Calculated properties

Crystal; Case; Functional; Remark; Result
non-crystalline SiO2 with free OH at an areal density of 1.4 nm⁻²; etch step (*O)3Si(OH) + HCl(g) → (*O)3SiCl + H2O(g) (HCl replacing OH), at the Si that starts bonded to O at 1.62, O at 1.63, O at 1.65 and O at 1.66 Å, whose 1.62 Å bond breaks, 1.45 nm² cell; HSE06-D3(BJ)//r2SCAN+rVV10 with a CCSD(T) cluster correction; "r2SCAN+rVV10 missed its lab check on barriers; one patch of a glass that a learned potential made; one site of one small amorphous model; the surface is metastable, as it has a lower form"; "activation energy from the adsorbed state 1.29 eV; ΔE‡ measured from the separated reactants 0.94 eV; reverse activation barrier with respect to the adsorbed final state 0.81 eV"
Cl-covered Si(001)-2×1, strained by +1.5% in its plane; reaction H(g) + Cl* → HCl(g) (abstraction by a radical) at a surface Si atom, 2.44 nm² cell; HSE06-D3(BJ)//r2SCAN+rVV10 with a CCSD(T) cluster correction; r2SCAN+rVV10 missed its lab check on barriers; "activation energy from the adsorbed state 0.51 eV; apparent barrier referenced to separated reactants 0.50 eV; E_b,rev referenced to the adsorbed products 1.01 eV; effective energy barrier including the desorption step (largest climb from any state to any later state) 0.51 eV"